Relaxed structures from a DFT study of these cases:
- cleavage on the (211) plane of SrO (Fm-3m)
- the (211) surface of SrO (Fm-3m)

They can include metastable forms, forms that only their symmetry keeps from distorting, and reference structures, such as a clean host or a free molecule. Many lattices were held, and may come from another functional. Learned potentials proposed many of the starting structures, and made any amorphous part.

A slab (15 O and 15 Sr atoms), relaxed in r2SCAN with the first 6 atoms held:
30
Lattice="3.6482 0 0 0 8.9362 0 0 0 27.2" pbc="T T F"
O 1.824 1.489 12.569
Sr 1.824 5.957 12.569
Sr 0 2.979 13.622
O 0 7.447 13.622
Sr 1.824 0 14.675
O 1.824 4.468 14.675
Sr 1.824 6.133 6.464
O 1.824 1.705 6.626
Sr 0 2.877 7.306
O 0 7.235 7.307
Sr 1.824 0.066 8.221
O 1.824 4.658 8.251
O 0 1.49 9.431
Sr 0 5.971 9.491
Sr 1.824 2.949 10.445
O 1.824 7.438 10.49
O 0 4.44 11.5
Sr 0 8.935 11.494
O 0 1.517 15.744
Sr 0 5.959 15.75
Sr 1.824 3.008 16.799
O 1.824 7.456 16.754
O 0 4.468 17.813
Sr 0 8.923 17.753
O 1.824 1.299 18.993
Sr 1.824 5.891 19.023
Sr 0 3.08 19.938
O 0 7.658 19.937
O 1.824 4.252 20.618
Sr 1.824 8.761 20.78

A slab (15 O and 15 Sr atoms), relaxed in r2SCAN with the first 6 atoms held:
30
Lattice="3.6482 0 0 0 8.9362 0 0 0 27.2" pbc="T T F"
O 1.822 1.489 12.569
Sr 1.822 5.957 12.569
Sr 3.646 2.978 13.622
O 3.646 7.446 13.622
Sr 1.822 0 14.675
O 1.822 4.468 14.675
Sr 1.81 8.237 5.799
O 1.812 1.445 6.47
O 3.634 7.703 7.175
Sr 3.637 2.871 7.303
O 1.814 4.359 8.399
Sr 1.816 0.142 8.65
Sr 3.639 5.943 9.152
O 3.639 1.533 9.497
Sr 1.818 3.079 10.511
O 1.817 7.447 10.45
O 3.643 4.5 11.546
Sr 3.644 8.92 11.59
O 0.001 1.457 15.699
Sr 0 5.973 15.655
Sr 1.827 2.878 16.733
O 1.827 7.446 16.794
O 0.005 4.424 17.747
Sr 0.005 0.014 18.092
Sr 1.828 5.815 18.594
O 1.83 1.598 18.845
Sr 0.007 3.085 19.941
O 0.01 7.19 20.07
O 1.833 4.512 20.774
Sr 1.834 6.656 21.445

A slab (30 O and 30 Sr atoms), relaxed in r2SCAN with the first 12 atoms held:
60
Lattice="7.2964 0 0 0 8.9362 0 0 0 27.2" pbc="T T F"
O 1.824 1.489 12.569
O 5.473 1.489 12.569
Sr 1.824 5.957 12.569
Sr 5.473 5.957 12.569
Sr 0 2.979 13.622
Sr 3.649 2.979 13.622
O 0 7.447 13.622
O 3.649 7.447 13.622
Sr 1.824 0 14.675
Sr 5.473 0 14.675
O 1.824 4.468 14.675
O 5.473 4.468 14.675
Sr 1.818 8.239 5.783
Sr 5.466 8.239 5.783
O 1.824 1.447 6.455
O 5.472 1.447 6.455
O 3.643 7.704 7.158
O 7.291 7.704 7.158
Sr 0.001 2.875 7.294
Sr 3.649 2.875 7.294
O 1.824 4.358 8.39
O 5.472 4.358 8.39
Sr 1.828 0.145 8.638
Sr 5.476 0.145 8.638
Sr 0 5.946 9.141
Sr 3.648 5.946 9.141
O 0.002 1.534 9.486
O 3.65 1.534 9.486
O 1.825 7.45 10.441
O 5.473 7.45 10.441
Sr 1.825 3.08 10.507
Sr 5.473 3.08 10.507
O 0 4.5 11.541
O 3.649 4.5 11.541
Sr 0.001 8.921 11.585
Sr 3.649 8.921 11.585
O 0 1.457 15.704
O 3.648 1.457 15.704
Sr -0.001 5.972 15.66
Sr 3.648 5.972 15.66
Sr 1.824 2.877 16.737
Sr 5.472 2.877 16.737
O 1.824 7.444 16.803
O 5.472 7.444 16.803
O 3.647 4.423 17.759
O 7.295 4.423 17.759
Sr 0.001 0.011 18.103
Sr 3.649 0.011 18.103
Sr 1.821 5.812 18.606
Sr 5.469 5.812 18.606
O 1.825 1.599 18.854
O 5.473 1.599 18.854
Sr 0 3.082 19.95
Sr 3.648 3.082 19.95
O 0.006 7.189 20.087
O 3.654 7.189 20.087
O 1.825 4.51 20.789
O 5.473 4.51 20.789
Sr 1.831 6.654 21.461
Sr 5.479 6.654 21.461

A slab (30 O and 30 Sr atoms), relaxed in r2SCAN with the first 16 atoms held:
60
Lattice="7.2964 0 0 0 8.9362 0 0 0 28.3" pbc="T T F"
O 1.824 1.49 12.569
O 5.473 1.49 12.569
Sr 1.824 5.958 12.569
Sr 5.473 5.958 12.569
Sr 0 2.979 13.622
Sr 3.648 2.979 13.622
O 0 7.447 13.622
O 3.648 7.447 13.622
Sr 1.824 0 14.675
Sr 5.473 0 14.675
O 1.824 4.468 14.675
O 5.473 4.468 14.675
O 0 1.49 15.729
O 3.648 1.49 15.729
Sr 0 5.958 15.729
Sr 3.648 5.958 15.729
Sr 1.824 8.173 5.895
O 1.824 1.531 6.474
Sr 0.122 2.987 7.438
Sr 3.527 2.987 7.437
O 0.167 7.729 7.456
O 3.482 7.729 7.455
O 5.472 4.268 8.303
Sr 5.473 8.797 8.315
O 1.824 4.313 8.423
Sr 1.824 0.139 8.703
Sr 0.02 5.985 9.194
Sr 3.628 5.985 9.194
O 3.699 1.586 9.425
O 7.246 1.586 9.426
O 5.473 7.45 10.366
Sr 5.472 3.021 10.475
O 1.824 7.429 10.525
Sr 1.824 3.063 10.581
O 0.002 4.492 11.541
O 3.647 4.492 11.542
Sr 3.679 8.917 11.54
Sr 7.266 8.918 11.539
Sr 1.794 2.998 16.758
Sr 5.503 2.997 16.759
O 1.826 7.424 16.755
O 5.471 7.424 16.756
Sr 3.648 8.853 17.717
O 3.649 4.487 17.773
Sr 0 8.894 17.822
O 0 4.466 17.932
O 1.774 1.393 18.872
O 5.523 1.394 18.872
Sr 1.845 5.93 19.104
Sr 5.452 5.93 19.103
Sr 3.648 2.84 19.595
O 3.648 7.602 19.875
Sr 0 3.118 19.983
O 0 7.648 19.994
O 1.991 4.187 20.843
O 5.306 4.186 20.842
Sr 1.946 8.928 20.86
Sr 5.351 8.928 20.86
O 3.649 1.449 21.824
Sr 3.649 3.742 22.403

A slab (30 O and 30 Sr atoms), relaxed in r2SCAN with the first 16 atoms held:
60
Lattice="7.2964 0 0 0 8.9362 0 0 0 28.3" pbc="T T F"
O 1.824 1.489 12.569
O 5.472 1.489 12.569
Sr 1.824 5.957 12.569
Sr 5.472 5.957 12.569
Sr 0 2.978 13.622
Sr 3.648 2.978 13.622
O 0 7.446 13.622
O 3.648 7.446 13.622
Sr 1.824 0 14.675
Sr 5.472 0 14.675
O 1.824 4.468 14.675
O 5.472 4.468 14.675
O 0 1.489 15.728
O 3.648 1.489 15.728
Sr 0 5.957 15.728
Sr 3.648 5.957 15.728
Sr 1.824 6.358 6.361
O 5.472 1.805 6.498
Sr 3.798 3.037 7.442
Sr 7.147 3.037 7.443
O 0.22 7.494 7.47
O 3.428 7.494 7.471
Sr 5.472 8.788 7.826
O 1.824 4.549 7.968
O 5.472 4.371 8.517
Sr 1.824 8.928 8.562
O 0.068 1.594 9.392
O 3.58 1.594 9.392
Sr 3.708 5.983 9.37
Sr 7.236 5.983 9.37
Sr 5.472 2.93 10.511
Sr 1.824 2.998 10.521
O 5.473 7.422 10.462
O 1.824 7.45 10.504
O 0.017 4.468 11.52
O 3.632 4.469 11.519
Sr 3.683 8.923 11.491
Sr 7.262 8.924 11.49
Sr 1.79 2.991 16.807
Sr 5.507 2.991 16.808
O 1.841 7.445 16.778
O 5.456 7.446 16.778
Sr 0 0.048 17.786
O 0 4.492 17.836
O 3.649 4.464 17.794
Sr 3.648 8.916 17.777
O 1.892 1.384 18.906
O 5.405 1.384 18.905
Sr 1.764 5.931 18.927
Sr 5.533 5.931 18.927
Sr 3.648 2.986 19.736
O 0 7.543 19.781
O 3.648 7.365 20.329
Sr 0 3.126 20.471
O 2.045 4.42 20.827
O 5.252 4.42 20.827
Sr 1.675 8.877 20.855
Sr 5.622 8.877 20.855
O 0 1.173 21.799
Sr 3.649 5.556 21.936
